Computed values

4H-SiC, C interstitial paired with vanadium substituting for Si, 4H polytype, charge +2, Cs symmetry, local vibrational mode: the 2nd highest of 3 found about its light atoms, mostly of atoms other than the defect's C, in a phonon gap | r²SCAN (remark: its lab check passed, but had no case like this; further local modes may be missing) | harmonic isotopic shift Δν relative to ¹²C on ¹³C labeling of a single site 1.47 Å from the C of the defect -16.7 cm-1
Ta at the Σ3 (111)[1-10] symmetric tilt grain boundary in bcc W, one solute atom per 0.70 nm² | r²SCAN (remark: only its sign was checked against measurements) | Rice-Wang embrittlement energy per solute atom, signed negative for embrittlers and positive for cohesion enhancers, solute at its lowest-energy site on either fracture surface 0.07 eV | change in work of separation per unit area (solute at its most stable site on either fracture surface) 0.02 J/m²
Pt(465) in #225, unreconstructed, vicinal to (111) | RPBE on rescaled PBEsol geometries (remark: not checked against measurements) | surface energy 1.37 J/m² [measured: Pt (Fm-3m): mean surface energy = 2.28 J/m² (polycrystal)]
Si4O5N2 on Si(001), Si atom (bonded to 1 O at 1.62 Å, 1 F at 1.66 Å and 2 Si at 2.31 to 2.35 Å; bonded to the added F; 1.1 Å into the Si from the interface) at a regular Si-Si bond with added F (charge +1; 0.9 Å into the Si from the interface) in a stack | HSE06 ΔSCF (remark: atoms' shifts narrowly missed their lab check; one small model of the interface; the frozen core made Si's shifts 12% too large in test molecules) | E<sub>B</sub>(Si 2p, with defect) − E<sub>B</sub>(Si 2p, same atom without defect) 1.50 eV
gas-phase dissociative ionization e⁻ + BCl2(SMe) → BCl2 + SMe⁺ (rearranged) + 2 e⁻ | B2GP-PLYP-D3(BJ)//ωB97X-D3(BJ) (remark: not checked against measurements) | thermochemical threshold at 0 K 12.29 eV
O vacancy with 2 N in place of 2 O beside it near the interface of SiO2 on the polar faces of GaN, 0.7 Å into the amorphous SiO2 from interface 1, the Ga face, (0001), of GaN against SiO2 | TASK (remark: one site in one model; involves a charge at which two N have bonded as N2 or its anion; the defect moves or rebonds away from this site; includes a wider rearrangement of the stack; its depth differs with its charge; the same calculation in HSE06 missed its lab check) | (+3/+1) charge transition level above the VBM of GaN 0.47 eV
(001)-oriented ferroelectric PbZr<sub>0.5</sub>Ti<sub>0.5</sub>O<sub>3</sub> film (P4mm) sandwiched between short-circuited VN(001) electrodes, 17 cation planes thick, ending in PbO, ordered alloy, rock-salt VN strained to fit the film, abrupt single-domain model, planes counted from the interface that the polarization points away from | r2SCAN+rVV10 (remark: not checked against measurements) | average atoms-in-molecules (AIM) charge per cation in cation layer 13 1.40 e | average atoms-in-molecules (AIM) charge per cation in cation layer 14 2.45 e | average atoms-in-molecules (AIM) charge per cation in cation layer 15 1.39 e | average atoms-in-molecules (AIM) charge per cation in cation layer 16 2.45 e | average atoms-in-molecules (AIM) charge per cation in cation layer 17 0.88 e
Hf_Si near the o-phase Hf<sub>0.5</sub>Zr<sub>0.5</sub>O<sub>2</sub>(100)/amorphous SiO<sub>2</sub> heterointerface, 2.1 Å into the amorphous SiO2 from interface 2, at a site bonded to 4 O | HISS (remark: one site in one model; a metastable level in HSE06; includes a wider rearrangement of the stack; not converged with the cell's size; the same calculation in HSE06 missed its lab check) | E(+1/0) − E<sub>v</sub>, orthorhombic Hf<sub>0.5</sub>Zr<sub>0.5</sub>O<sub>2</sub> 2.30 eV
amorphous multicomponent oxide with In, Ga and Zn cations in a mole ratio of 3:2:1, O atom (bonded to 2 In, 1 Ga and 2 Zn at 1.97 to 2.62 Å), defect-free, quenched sample 6 | LAK on r2SCAN geometries (remark: such values missed their lab check; a learned potential made the glass) | ¹⁷O C_Q 2.64 MHz
otherwise clean (110)-oriented GaAs surface, reaction C(CH3)3* → H* + CH2C(CH3)2(g) (β-hydride elimination; the group's β H atom goes to the Ga atom that bore the alkyl) at two bonded surface atoms (Ga-C(CH3)3 and bare As), 1.35 nm² cell | HSE06-D3(BJ)//r2SCAN+rVV10 (remark: not checked against measurements; a higher saddle may lie on the way; a lower path may exist; the saddle covers only a later part of the step; the saddle covers only part of the step; the surface rearranged as it relaxed) | reverse barrier height with respect to the products in their adsorbed state 0.63 eV
amorphous multicomponent oxide with In, Ga and Zn cations in a mole ratio of 2:1:2, O atom (neighbours Ga at 1.88 Å (which has 4 O), In at 2.06 Å (4 O), In at 2.23 Å (6 O); 1.68 Å from the defect) at an O vacancy (charge +2; the missing O was bonded to 1 In, 1 Ga and 1 Zn; nearest metals Ga at 1.9 Å, Zn at 2.0 Å, In at 2.6 Å, Ga at 3.3 Å and Ga at 3.3 Å) | r²SCAN (remark: such values missed their lab check; a learned potential made the glass; includes a lasting rearrangement of the glass) | ¹⁷O C_Q 4.76 MHz | electric field gradient asymmetry parameter 0.24
c-BN, Pb substituting for B (Pb<sub>B</sub>) | r²SCAN | Bader charge of the Pb atom in charge state +1 1.84 e